DFT results

[hybrid DFT (HSE06)] HfO₂/SiO₂ gate stack on Si(001), O atom (bonded to 2 Si at 1.61 to 1.68 Å with an angle of 137°; 1.6 Å from the defect's centre; 0.2 Å into the Si from the Si/SiO2 interface at the channel's upper face) at a Si dangling bond (backed by two Si and one O) (charge +1; 1.0 Å into the Si from the Si/SiO2 interface at the channel's upper face) in a stack (remark: one small model of the interface): net charge on O from ground-state IAO population analysis = -0.86 e
[hybrid DFT (HSE06)] m-HfO₂(001) on a-SiO₂, O atom (bonded to 2 Si at 1.67 to 1.71 Å and 1 Hf at 2.79 Å; 5.0 Å from the defect's centre; 1.1 Å into the amorphous SiO2 from the interface) at an O vacancy (charge +2; 2.5 Å into the monoclinic HfO2 from the interface) in a stack (remark: one small model of the interface): net charge on O from ground-state IAO population analysis = -0.92 e
[hybrid DFT (HSE06)] amorphous Al₂O₃ film on amorphous SiO₂, O atom (bonded to 3 Al at 1.77 to 1.85 Å; 2.0 Å from the defect's centre; 1.6 Å into the amorphous Al2O3 from the interface) at an O vacancy with added 2 H (charge +2; 3.0 Å into the amorphous Al2O3 from the interface) in a stack (remark: one small model of the interface): net charge on O from ground-state IAO population analysis = -0.90 e
[hybrid DFT (HSE06)] amorphous Al₂O₃ film on amorphous InGaZnO₄, O atom (bonded to 1 Al at 1.77 Å and 2 In at 2.02 to 2.15 Å; 3.1 Å from the defect's centre; 2.0 Å into the amorphous InGaZnO4 from the interface) at an O vacancy with added S (charge 0; 1.6 Å into the amorphous InGaZnO4 from the interface) in a stack (remark: one small model of the interface): net charge on O from ground-state IAO population analysis = -0.89 e